{"compound": "Ge1 Hf2 Ir5", "space_group": "Pbam", "method": "r2SCAN", "Hf-5d N(E_F) per eV per Hf atom": 0.088, "Ir-5d N(E_F) per eV per Ir atom": 0.43, "Ge-4s N(E_F) per eV per Ge atom": 0.012, "Ge-4p N(E_F) per eV per Ge atom": 0.095}
{"compound": "Ta6CN", "space_group": "P-31c", "method": "r2SCAN", "Ta-5d N(E_F) per eV per Ta atom": 0.94, "C-2p N(E_F) per eV per C atom": 0.073, "N-2p N(E_F) per eV per N atom": 0.042}
{"compound": "Np1 Rb3 Se6 V2", "space_group": "C2/m", "method": "r2SCAN+rVV10", "Np-6d N(E_F) per eV per Np atom": 0.11, "Np-5f N(E_F) per eV per Np atom": 0.57, "V-3d N(E_F) per eV per V atom": 2.76, "Se-4p N(E_F) per eV per Se atom": 0.11}
{"compound": "La2MnNi4Ge3", "space_group": "P-4m2", "method": "r2SCAN", "La-5d N(E_F) per eV per La atom": 0.61, "La-4f N(E_F) per eV per La atom": 0.063, "Mn-3d N(E_F) per eV per Mn atom": 0.31, "Ni-3d N(E_F) per eV per Ni atom": 0.53, "Ge-4s N(E_F) per eV per Ge atom": 0.026, "Ge-4p N(E_F) per eV per Ge atom": 0.38}
{"compound": "Ca3 Ni2 P3", "space_group": "Cmcm", "method": "r2SCAN", "Ca-3d N(E_F) per eV per Ca atom": 0.14, "Ni-3d N(E_F) per eV per Ni atom": 0.52, "P-3p N(E_F) per eV per P atom": 0.25}
{"compound": "Nb1 P1 V1", "space_group": "P-62m", "method": "r2SCAN", "Nb-4d N(E_F) per eV per Nb atom": 0.29, "V-3d N(E_F) per eV per V atom": 0.73, "P-3p N(E_F) per eV per P atom": 0.058}
{"compound": "In4 Mg1 Pd5", "space_group": "P4/mmm", "method": "r2SCAN", "Pd-4d N(E_F) per eV per Pd atom": 0.21, "In-5s N(E_F) per eV per In atom": 0.084, "In-5p N(E_F) per eV per In atom": 0.32}
{"compound": "Au1 Nb2 Ta8", "space_group": "C2/m", "method": "r2SCAN", "Ta-5d N(E_F) per eV per Ta atom": 0.77, "Nb-4d N(E_F) per eV per Nb atom": 0.68, "Au-5d N(E_F) per eV per Au atom": 0.11}
{"compound": "Al3 Ir1 Sc2", "space_group": "R-3m", "method": "r2SCAN", "Sc-3d N(E_F) per eV per Sc atom": 1.00, "Ir-5d N(E_F) per eV per Ir atom": 0.45, "Al-3p N(E_F) per eV per Al atom": 0.26}
{"compound": "Ca2 In1 N1", "space_group": "Cmcm", "method": "r2SCAN", "Ca-3d N(E_F) per eV per Ca atom": 0.13, "In-5s N(E_F) per eV per In atom": 0.034, "In-5p N(E_F) per eV per In atom": 0.64, "N-2p N(E_F) per eV per N atom": 0.13}
{"compound": "Ga1 La2 Pd3 Zn4", "space_group": "P-4m2", "method": "r2SCAN", "La-5d N(E_F) per eV per La atom": 0.97, "La-4f N(E_F) per eV per La atom": 0.11, "Pd-4d N(E_F) per eV per Pd atom": 0.17, "Zn-3d N(E_F) per eV per Zn atom": 0.011, "Ga-4s N(E_F) per eV per Ga atom": 0.059, "Ga-4p N(E_F) per eV per Ga atom": 0.67}
{"compound": "Ag4 Ba3 Ga4", "space_group": "Immm", "method": "r2SCAN", "Ba-5d N(E_F) per eV per Ba atom": 0.68, "Ag-4d N(E_F) per eV per Ag atom": 0.066, "Ga-4s N(E_F) per eV per Ga atom": 0.048, "Ga-4p N(E_F) per eV per Ga atom": 0.99}